First-principles data

Crystal; Space group; Case; Theory; Remark; Result
the reaction CH3N(CH3)CH2CN(CH3)CH3* → CH3N(CH3)CCH2* + N(CH3)2* on NiAl(110); -; -; non-spin-polarized r²SCAN+rVV10//rev-vdW-DF2 in VASP; "the same calculation in rev-vdW-DF2 missed its lab check; these minima needn't be the lowest"; "intrinsic forward barrier from the minimum immediately before the transition state 0.757 eV; barrier of the reverse reaction from the nearest minimum on the product side of the transition state 0.591 eV"
gaseous ScCl2(OMe)⁺; -; doublet, cation of: dichloro(methoxo)scandium; ωB97X-D3(BJ); -; "scandium–chlorine distance (centre to ligand) 2.212 Å; distance between the scandium and oxygen atoms 2.089 Å; θ_Cl-Sc-Cl 121 deg; Cl-Sc-O bond angle (min.) 105 deg; largest angle subtended at Sc by Cl and O 107 deg"
nickel; Fm-3m; O_i at the pure edge dislocation, b = (1/2)⟨110⟩,, dislocation with b = 1/2⟨110⟩ lying along ⟨112⟩ in the (111) slip plane, defect–image distance 8.7 Å along the line; RPBE; the same calculation in r2SCAN missed its lab check; segregation energy to the dislocation, sign chosen so that positive means attraction 0.99 eV
ordered Hf0.5Zr0.5O2; Pc; O-site C (C(O)), polar ortho. phase, Hf and Zr (001) planes stacked alternately, O site of coordination number 4, net charge +2, C1 defect symmetry; r²SCAN; -; "average distance between the defect C atom and 2 neighboring O atoms 1.485 Å; total spin moment m_spin 0 μ_B"
amorphous In-Ga-Zn oxide (In:Ga:Zn = 2:3:1); -; "O atom (bonded to 3 In and 1 Ga; 2.88 Å from the defect) at interstitial H (charge -1; as a hydroxyl; nearest metals Ga at 2.3 Å, Ga at 2.4 Å, Ga at 2.5 Å, In at 2.5 Å and In at 2.8 Å)"; HSE06 on r²SCAN geometries; "such values missed their lab check; a learned potential made the glass; it may ionize in a larger cell; metals trap two of the electrons, and in HSE06 such forms are almost never as stable as charge +1; the sign means little, as η is near 1"; NQCC C_Q for ¹⁷O 3.11 MHz
Ti substituting for Mo in free-standing monolayer 2H-MoTe2; -; -; dielectric-dependent range-separated hybrid r²SCAN; such values missed their lab check; "(0/+1) thermodynamic transition level above the valence band edge 0.23 eV; (0/+1) thermodynamic transition level below the conduction band edge 1.67 eV; position of the +1/0 defect transition level relative to E_vac -5.17 eV; (−1/0) thermodynamic transition level above the valence band edge 0.84 eV; (−1/0) thermodynamic transition level below the conduction band edge 1.06 eV; position of the 0/-1 defect transition level relative to E_vac -4.55 eV"
the gas-phase dissociative ionization e⁻ + SnH3(tBu) → SnH3 + tBu⁺ + 2 e⁻; -; -; ωB97M-V//ωB97X-D3(BJ); not checked against measurements; thermochemical reaction threshold ΔE(0 K) 9.10 eV
polar orthorhombic (Pca21) Hf0.5Zr0.5O2; -; (001) film at +3% biaxial strain, one quasi-random Hf16Zr16O64 cell; r²SCAN+rVV10; -; "crystal density 7.923 g/cm^3; effective frequency of the polar lattice vibrations 274 cm⁻¹"
La3Pd5Si; Imma; structure optimized with r2SCAN, axes chosen so that b > c > a; HSE06; -; Sharvin conductance per unit area through the (111) plane 0.252 ×10¹⁵ S/m²
copper; Fm-3m; I bound to a monovacancy, vacancies in thermal equilibrium, HI and H2 partial pressures of 1 bar each, neglecting compound formation; r²SCAN; not checked against measurements; "log10 of the equilibrium concentration of dissolved I in atoms per host atom at 100 °C -46.6; log10 of the equilibrium concentration of dissolved I in atoms per host atom at 400 °C -28.1; log10 of the equilibrium concentration of dissolved I in atoms per host atom at 800 °C -19.5"
phosphosilicate glass with one P to eight Si (modelled as Si32P4O74); -; reaction P=O + H2O → P(OH)-OH of one molecule with one P=O bond, at the bond with the lowest transition state found; rev-vdW-DF2 on r²SCAN+rVV10 geometries; "barely checked against measurements; the glass is a bond-switching model; probably about 0.2 eV too low, to judge by coupled cluster on molecules"; ΔE‡ relative to the molecule's lowest minimum beside the bond 1.12 eV
gaseous IrClBr2; -; name: dibromochloroiridium; binary-encounter-Bethe (BEB) theory on Hartree-Fock orbitals with an ωB97M-V threshold; "not checked against measurements; Hartree-Fock's electronic state may differ from DFT's"; "peak total electron-impact ionisation cross-section 15.0 Å²; incident electron energy at maximum ionization cross section 70 eV"
Mo(110), with half a layer of O in threefold hollows (2×1); -; H2 adsorbed, 1.12 nm² cell; r²SCAN+rVV10; not checked against measurements; E_ads of the molecule (negative = bound) -0.11 eV
Si0.5Ge0.5(100) 2×1 with a single H bonded to each dimer atom; -; etch step (*Ge)(*GeH)(*Si)SiF + HF(g) + H2O(g) → (*Ge)(*Si)SiF2 + *GeH2 + H2O(g) (HF breaking the Si-Ge dimer bond, with H2O as the proton's relay), 1.22 nm² cell, Si site starting with bonds of 1.61 Å to F, 2.36 Å to another Si, and 2.39 and 2.45 Å to Ge; HSE06-D3(BJ)//r²SCAN+rVV10; "r2SCAN+rVV10 missed its lab check on barriers; a higher saddle may lie on the way; a lower path may exist; one random arrangement of the alloy; the saddle covers only a later part of the step"; "forward activation barrier starting from the adsorbed reactant 0.93 eV; transition-state energy relative to the separated reactants 0.14 eV"
m-hafnium dioxide; -; pair made of O-site N and O-site N (N(O)–N(O)), charge -1, spin 1/2, on the O site with 4 Hf at a mean 2.20 Å and the O site with 4 Hf at a mean 2.20 Å, about Ci symmetry, nucleus: Hf with 6 O at 2.04 to 2.26 Å and 1 N at 2.17 Å, 2.17 Å from the atom with the most spin, mean of 2 alike; PBEsol on HSE06 geometries; "this charge is never the stable one; the isotropic part lacks core polarization"; "¹⁷⁷Hf Fermi contact hyperfine interaction 12.2 MHz; axial part (A∥ − A_iso)/2 of the ¹⁷⁷Hf hyperfine tensor 2.17 MHz"
silicon; -; Ga-vacancy complex (Ga(Si)–V(Si)), net spin moment: 1 μB for charge 0, 2 μB for charge -1; r²SCAN + one-dimensional multiphonon theory with HSE06 coupling; "the spin is unsure; the carrier changes its orbital on the way; such values missed their lab check badly, and real capture can be far faster"; direct multiphonon-emission cross section for conduction-band electron capture at room temperature, q = 0 5.5e-16 cm²
β-Si3N4(0001) with 6.0 NH2 and 6.0 NH per nm²; -; band of the C-H stretch of CH bonded to two C and Hf (8 modes per cell) at the reacting site after the step N-H* + Hf(MeCp)2Me(OMe) → N-Hf(MeCp)2(OMe)* + CH4, 1.5 nm² cell; rev-vdW-DF2; "such values missed their lab check in r2SCAN+rVV10; the product may have lower forms"; intensity-weighted centroid of the harmonic frequencies 3143 cm⁻¹
AlCl3 adsorbed on germanium (100)-(2×1) terminated with one H per dimer atom; -; coverage 0.78 × 10¹⁴ cm⁻², molecular state; HSE06-D3//r²SCAN+rVV10; "not checked against measurements; counts from the monomer, though the vapour can be largely dimers"; E_slab+ads − E_slab − E_ads,free -1.05 eV
Rh(C2H5)(CO)2(a) → Rh(CO)2(a) + C2H5(a), RhAl(110), Al/Rh termination; -; -; optB88-vdW//rev-vdW-DF2; this method puts whole depositions too far uphill; reaction energy E_rxn, non-interacting separate adsorbates -0.19 eV
near-interfacial germanium vacancy in a SiO2/Si0.75Ge0.25 heterostructure ((001) orientation, Si0.75Ge0.25 strained to match Si); -; in the Si0.75Ge0.25, 6.3 Å away from interface 1, site bonded to 1 germanium and 3 silicon atoms; HSE06; "one site in one model; this method missed its lab check"; A_iso(29Si) of the atom with the highest spin population, q = -1 -292.7 MHz
aqueous Ge(OH)2-Ge on an edge of a ten-atom cage cut from germanium and capped with H, as on a (100) face; -; before any attack on the bond shown by the dash; ωB97M-V/SMD//B3LYP-D4; -; "Wiberg bond order (WBO) of the germanium–germanium bond to the leaving group 0.92; intrinsic atomic orbital (IAO) charge on the Ge center 0.94 e; intrinsic atomic orbital (IAO) charge of the departing germanium 0.00 e; highest occupied MO energy -8.680 eV; LUMO energy (may be a diffuse state) 0.854 eV"
PF3 adsorbed on Ir(111) precovered with 5.6 CO per nm²; -; 1.61 nm² cell; rev-vdW-DF2; this method missed its lab check on clean surfaces; chemisorption or physisorption energy (negative if bound) -1.83 eV
the gas-phase dissociative ionization e⁻ + FeCl(CO)3 → FeCl(CO)2⁺ + CO + 2 e⁻; -; -; r²SCAN-D4//ωB97X-D3(BJ); "not checked against measurements; a ground state's spin is unsure"; thermochemical reaction threshold ΔE(0 K) 9.52 eV
gaseous RuO(NH2NH)F3; -; -; ωB97X-D3(BJ); -; molecular dipole moment 4.75 D